| crystal | space group | theory | remark | result |
|---|---|---|---|---|
| SrNi2TeO6 | R3 | r2SCAN+U shifted to the HSE06 gap | - | long-wavelength limit of the optical refractive index n∞ 1.98; ε_inf 3.92; RI at 589 nm 2.03; Δn (long-wavelength limit) 0.028; refractive-index anisotropy at 589 nm 0.029; reciprocal dispersive power 30 |
| LaMgAu₂Ga | I4̄m2 | DFT-r2SCAN | elastically unstable | ρ_calc 9.49 g/cm3 |
| Rb₃SnBr₇ | Cm | r2SCAN+rVV10 | - | V/N 37.3 Å³/atom |
| Zr₂NbIr | P4/mmm | DFT-r2SCAN | - | Zr 4d projected DOS at the Fermi level (states/eV per Zr atom) 0.78; Nb 4d projected DOS at the Fermi level (states/eV per Nb atom) 2.05; Ir 5d projected DOS at the Fermi level (states/eV per Ir atom) 0.39 |